Calculated properties

## rhombohedral scandium(III) telluride (R-3m), temperature: 1200
PET-MAD corrected by r2SCAN results
thermal expansion anisotropy (α_max − α_min along the cell axes) from 300 K to 1200 K in MD with a DFT-corrected potential: 4.1 ppm/°C